First-principles data

TaCu₂TlTe₄ (Ama2, #40), temperature: 600, bands: hse06, doping: 21 by Boltzmann transport with scattering in proportion to the density of states (r²SCAN's bands fitted to HSE06's, with spin-orbit coupling) -> Seebeck coefficient α with DOS-proportional scattering at an n-type doping level of 10²¹ cm⁻³ and 600 K -28 μV K⁻¹, S (p-type, 10²¹ cm⁻³, 600 K, 1/τ ∝ DOS) 22 μV K⁻¹
CSe₂ (Cmce, #64) by Boltzmann transport with scattering in proportion to the density of states (r²SCAN's bands fitted to HSE06's, with spin-orbit coupling) -> Seebeck coefficient α with DOS-proportional scattering at an n-type doping level of 10²¹ cm⁻³ and 600 K -23 μV K⁻¹, S (p-type, 10²¹ cm⁻³, 600 K, 1/τ ∝ DOS) 14 μV K⁻¹
AuCs₄Cl₃ (Im-3m, #229), temperature: 600, bands: hse06, doping: 21 by Boltzmann transport with scattering in proportion to the density of states (r²SCAN's bands fitted to HSE06's, with spin-orbit coupling) -> Seebeck coefficient α with DOS-proportional scattering at an n-type doping level of 10²¹ cm⁻³ and 600 K -89 μV K⁻¹, S (p-type, 10²¹ cm⁻³, 600 K, 1/τ ∝ DOS) -8 μV K⁻¹
kesterite Cu2ZnGeS4 (I-4) by Boltzmann transport with scattering in proportion to the density of states (r²SCAN's bands fitted to HSE06's, with spin-orbit coupling) -> Seebeck coefficient α with DOS-proportional scattering at an n-type doping level of 10²¹ cm⁻³ and 600 K 16 μV K⁻¹, S (p-type, 10²¹ cm⁻³, 600 K, 1/τ ∝ DOS) 73 μV K⁻¹
As₂S₃ (P3₁, #144), temperature: 600, bands: hse06, doping: 21 by Boltzmann transport with scattering in proportion to the density of states (r²SCAN's bands fitted to HSE06's, with spin-orbit coupling) -> Seebeck coefficient α with DOS-proportional scattering at an n-type doping level of 10²¹ cm⁻³ and 600 K -23 μV K⁻¹, S (p-type, 10²¹ cm⁻³, 600 K, 1/τ ∝ DOS) -7 μV K⁻¹